DFT results

r²SCAN+U gives ZnMn2F6 (P4_2/mnm, No. 136) a net magnetic moment μ of 0.00 μB per atom.